Computed values

Formula; Case; Theory; Remark; ¹⁷O quadrupole coupling constant (C_Q) [MHz]
amorphous InGaZnO4 generated with a cooling rate of 270 K/ps; O atom (bonded to 2 In and 2 Zn at 1.94 to 2.18 Å), sample 6, generated by quenching, no defect introduced; LAK on r²SCAN geometries; "such values missed their lab check; a learned potential made the glass"; 2.41